the reactant complex of the gas-phase abstraction Hf(CH3O)4 + F → Hf(CH3O)3(HCHO) + HF, doublet | ωB97M-V//ωB97X-D3(BJ) (remark: not checked against measurements) | relative enthalpy ΔH at 298 K (isolated reactants taken as zero) -226.3 kJ/mol
the product complex of the gas-phase ligand exchange Hf(CH3O)4 + AlCl3 → Hf(CH3O)3Cl + Al(CH3O)Cl2, singlet | r2SCAN-D4//ωB97X-D3(BJ) (remark: not checked against measurements) | relative enthalpy ΔH at 298 K (isolated reactants taken as zero) -254.3 kJ/mol
the reactant complex of the gas-phase protolysis HfF4 + (CH3)2NNH2 → Hf(CH3N(CH3)NH)F3 + HF, singlet | ωB97M-V//ωB97X-D3(BJ) (remark: not checked against measurements) | relative enthalpy ΔH at 298 K (isolated reactants taken as zero) -117.3 kJ/mol
product complex of the gas-phase ligand exchange Sc(Me-amd)Cp2 + AlCl3 → ScCp2Cl + Al(Me-amd)Cl2, singlet; Me-amd: N,N'-dimethylacetamidinate | r2SCAN-D4//ωB97X-D3(BJ) (remark: not checked against measurements) | relative enthalpy ΔH at 298 K (isolated reactants taken as zero) -179.5 kJ/mol
ZrF3···SiCl3F product complex formed by gas-phase abstraction from ZrF4 by SiCl3, doublet state | PW6B95-D3(BJ)//ωB97X-D3(BJ) (remark: not checked against measurements) | relative enthalpy ΔH at 298 K (isolated reactants taken as zero) -23.2 kJ/mol
exit-channel complex of the gas-phase reaction Cu(acac)2 + SiCl4 → Cu(acac)Cl + SiCl3OC(CH3)(CHC(CH3)(O)), doublet; acac: acetylacetonate | PBE0-D3(BJ)//ωB97X-D3(BJ) (remark: not checked against measurements) | relative enthalpy ΔH at 298 K (isolated reactants taken as zero) -21.7 kJ/mol
InCl3···CH3C(O)OH reactant complex on the gas-phase protonolysis pathway to In(CH3C(O)O)Cl2 + HCl, singlet spin state | ωB97M-V//ωB97X-D3(BJ) (remark: not checked against measurements) | relative enthalpy ΔH at 298 K (isolated reactants taken as zero) -108.9 kJ/mol
reaction intermediate (YCl3 + SiF2 → Y(SiClF2)Cl2, insertion, gas phase), off-path singlet with both the original and the newly formed bonds | PW6B95-D3(BJ)//ωB97X-D3(BJ) (remark: not checked against measurements) | relative enthalpy ΔH at 298 K (isolated reactants taken as zero) -118.5 kJ/mol
the product complex of the gas-phase protolysis WBr5 + HN(CH3)2 → W(N(CH3)2)Br4 + HBr, doublet | ωB97M-V//ωB97X-D3(BJ) (remark: not checked against measurements; strong spin-orbit coupling is left out) | relative enthalpy ΔH at 298 K (isolated reactants taken as zero) -30.8 kJ/mol
product complex for the gas-phase protonolysis reaction RuO(OH)2F2 + H2O → RuO(OH)3F + HF, singlet spin state | PW6B95-D3(BJ)//ωB97X-D3(BJ) (remark: not checked against measurements) | relative enthalpy ΔH at 298 K (isolated reactants taken as zero) -50.1 kJ/mol
reactant adduct in the vapor-phase protolysis step AlFI2 + HI → AlI3 + HF, singlet spin state | ωB97M-V//ωB97X-D3(BJ) (remark: not checked against measurements) | relative enthalpy ΔH at 298 K (isolated reactants taken as zero) -30.6 kJ/mol
reactant complex (RC) for the insertion reaction WBr5 + SiCl2 → W(SiBrCl2)Br4 in the gas phase, doublet state | PW6B95-D3(BJ)//ωB97X-D3(BJ) (remark: not checked against measurements; strong spin-orbit coupling is left out) | relative enthalpy ΔH at 298 K (isolated reactants taken as zero) -63.3 kJ/mol
encounter complex for gas-phase conversion of GaF3 and SiH2I2 into GaF2I and SiH2FI by ligand exchange, singlet spin state | PBE0-D3(BJ)//ωB97X-D3(BJ) (remark: not checked against measurements) | relative enthalpy ΔH at 298 K (isolated reactants taken as zero) -61.6 kJ/mol
an intermediate of the gas-phase ligand exchange Ir(Me-amd)(CO)2 + SiH3N(CH3)2 → Ir(N(CH3)2)(CO)2 + SiH3N(C(CH3)(NCH3))(CH3), singlet, with both the old and the new bonds; Me-amd: N,N'-dimethylacetamidinate | ωB97M-V//ωB97X-D3(BJ) (remark: not checked against measurements) | relative enthalpy ΔH at 298 K (isolated reactants taken as zero) -12.7 kJ/mol
intermediate of the gas-phase ligand exchange Mo(N(CH3)2)4 + AlH3 → MoH(N(CH3)2)3 + AlH2(N(CH3)2), singlet state, old and new bonds both present | r2SCAN-D4//ωB97X-D3(BJ) (ωB97X-V for some structures) (remark: not checked against measurements) | relative enthalpy ΔH at 298 K (isolated reactants taken as zero) -177.1 kJ/mol
product complex of the gas-phase ligand exchange Ru(acac)2(CO)2 + Al(CH3)2Cl → Ru(acac)Cl(CO)2 + Al(acac)(CH3)2, singlet; acac: acetylacetonate | PW6B95-D3(BJ)//ωB97X-D3(BJ) (remark: not checked against measurements) | relative enthalpy ΔH at 298 K (isolated reactants taken as zero) -116.4 kJ/mol